Simulation summary

formula; symmetry; case; theory; remark; p contribution to the site's PAW-sphere spin magnetisation [electrons]
β-silicon nitride; -; pair made of a P-for-Si substitution and a H interstitial defect (P_Si–H_i), charge -1, spin 1/2, about C1 symmetry, nucleus: N with 3 Si at 1.72 to 1.74 Å, 3.0 Å from the atom with the most spin; hybrid DFT (HSE06); this charge is never the stable one; 0.021
quartz (silicon dioxide); P3221; pair made of a Sn-for-Si substitution and the O vacancy (Sn_Si–V_O), charge +1, spin 1/2, about C1 symmetry, nucleus: O with 1 Si at 1.60 Å and 1 Sn at 1.94 Å, 1.94 Å from the atom with the most spin; hybrid DFT (HSE06); this charge is never the stable one; 0.061
wurtzite GaN; P63mc; F on N's site next to a vacancy of Ga, charge +2, spin 3/2, about Cs symmetry, nucleus: N with 4 Ga at 1.94 to 1.96 Å, 2.98 Å from the atom with the most spin, mean of 2 alike; hybrid DFT (HSE06); "a state with opposed spins is lower; the ground state is unsure"; 0.032
InGaZnO4 (IGZO); P2/m; pair made of a Zn antisite on the Ga site and a Zn antisite on the Ga site (Zn_Ga–Zn_Ga), Ga and Zn ordered in rows, charge +1, spin 3/2, about Cs symmetry, nucleus: O with 1 Ga at 1.92 Å and 2 Zn at 2.04 to 2.07 Å, 3.48 Å from the atom with the most spin, mean of 2 alike; hybrid DFT (HSE06); -; 0.614